We ran LDA on a neutral Cd(Zn) center (site 4 of 5) in CdZn5S2Se4 (P3m1, no. 156) (36-atom cell, from the pure elements) (remark: doubtful: it includes the strain energy of another functional's geometry) and found that its formation enthalpy is 0.1 eV.
When a neutral Sc(Ni) center in Sc2NiZn3 (R-3m, no. 166) (24-atom cell, from the pure elements) is calculated with r2SCAN, the formation enthalpy is 1.1 eV.
We ran BEEF-vdW on a neutral V(Ni) center in ZrNiCuAl (P-3m1, no. 164) (32-atom cell, from the pure elements) (remark: doubtful: it includes the strain energy of another functional's geometry) and found that its formation enthalpy is 1.8 eV.
When a neutral B(P) center (site 2 of 6) in GaAlBP3 (P3m1, no. 156) (48-atom cell, from the pure elements) is calculated with PBEsol, the formation enthalpy is 3.0 eV.